Calculations on the post-titanite CaGe2O5 (010) surface (half a layer of Ge2O2 termination above O, from the bulk band edges) with hybrid DFT (HSE06) yield an electron affinity of 4.3 eV.
With hybrid DFT (HSE06), we obtain for the monoclinic CoF3 (31-1) surface [C2/c, No. 15] (2 F termination above F, from the bulk band edges) an electron affinity of 7.7 eV.
With DFT (r2SCAN), we obtain for the (103) surface of ZnBe3O4 [I-42m] (ending in half a plane of O over Zn, from the bulk band edges) an electron affinity of 1.7 eV.
Calculations on the (001) surface of ziesite (Cu2O7V2) (Cu termination above O, from the bulk band edges) with DFT (r2SCAN) yield an electron affinity of 5.6 eV.
With DFT (r2SCAN), we obtain for the tetragonal ordered Mg0.5Zn0.5O (102) surface [I-42d, No. 122] (MgZnO2 termination above MgZnO2, from the bulk band edges) an electron affinity of 3.5 eV.
With DFT (r2SCAN), we obtain for the (210) surface of CsBiNb2O7 [Pmc21] (ending in O over O, O, Nb and CsBiO, from the bulk band edges) an electron affinity of 4.1 eV.
Calculations on the (10-11) surface of Ti2FeNiSb2 [R3m] (ending in Sb over Ti and Ni, from the bulk band edges) with DFT (r2SCAN) yield an electron affinity of 3.8 eV.
With DFT (r2SCAN), we obtain for the orthorhombic Gd2IrO6 (010) surface [P2_12_12_1, No. 19] (Gd termination above O, from the bulk band edges) an electron affinity of 3.4 eV.
With hybrid DFT (HSE06), we obtain for the monoclinic Mo2O8Zr (11-1) surface [C2/c, No. 15] (2 O termination above O, from the bulk band edges) an electron affinity of 5.0 eV.
Calculations on the monoclinic AgCuF6In (110) surface [C2/c, No. 15] (CuF2 (out of CuInF3) termination above F, InF (out of CuInF3) and Ag2F4, from the bulk band edges) with DFT (r2SCAN) yield an electron affinity of 5.1 eV.
With DFT (r2SCAN), we obtain for the rhombohedral CoIrO6Sr3 (10-11) surface [R-3c, No. 167] (Sr termination above O, from the bulk band edges) an electron affinity of 2.9 eV.
Calculations on the rhombohedral ordered Sn0.125Ge0.875Te (01-15) surface [R3m, No. 160] (4 Te termination above 3 Ge, from the bulk band edges) with r2SCAN+rVV10 yield an electron affinity of 4.0 eV.
Calculations on the (001) surface of NaPrTiO4 [P4/nmm] (ending in Na over O, from the bulk band edges) with DFT (r2SCAN) (remark: 4f levels left out) yield an electron affinity of 2.0 eV.
With DFT (r2SCAN), we obtain for the orthorhombic B3CsO5 (011) surface [P2_12_12_1, No. 19] (O termination above CsB, from the bulk band edges) an electron affinity of 0.5 eV.
Calculations on the trigonal BaCa2Te3 (10-12) surface [P-3m1, No. 164] (Te termination above BaCa2Te, from the bulk band edges) with hybrid DFT (HSE06) yield an electron affinity of 2.7 eV.
With hybrid DFT (HSE06), we obtain for the tetragonal AgBaFS (100) surface [P4/nmm, No. 129] (AgBaFS termination above AgBaFS, from the bulk band edges) an electron affinity of 2.2 eV.
Calculations on the tetragonal Nd4Ni3O8 (105) surface [I4/mmm, No. 139] (O termination above NiO and Nd, from the bulk band edges) with r2SCAN+U (remark: 4f levels left out) yield an electron affinity of 3.6 eV.
Calculations on the orthorhombic KO4PSr (001) surface [Pnma, No. 62] (Sr termination above 2 O, from the bulk band edges) with hybrid DFT (HSE06) yield an electron affinity of -1.4 eV.
Calculations on the orthorhombic BaO3Sr2 (010) surface [Immm, No. 71] (BaO3Sr2 termination above BaO3Sr2, from the bulk band edges) with hybrid DFT (HSE06) yield an electron affinity of 0.2 eV.
Calculations on the orthorhombic Co3Rb2S4 (110) surface [Ibam, No. 72] (Rb termination above 2 S, from the bulk band edges) with DFT (r2SCAN) yield an electron affinity of 3.1 eV.
Calculations on the (110) surface of Ba3VO5 [I4/mcm] (ending in Ba over Ba2O2, from the bulk band edges) with r2SCAN+U yield an electron affinity of 2.4 eV.
With hybrid DFT (HSE06), we obtain for the (110) surface of SnGeO4 [Cmmm] (ending in O over Ge, from the bulk band edges) an electron affinity of 6.0 eV.
Calculations on the hexagonal H3Sm (10-10) surface [P-3c1, No. 165] (H termination above SmH2, from the bulk band edges) with DFT (r2SCAN) (remark: 4f levels left out) yield an electron affinity of 2.6 eV.
Calculations on the (010) surface of Mg2V2O7 [P-1] (ending in O over O, O and Mg2V, from the bulk band edges) with DFT (r2SCAN) yield an electron affinity of 4.8 eV.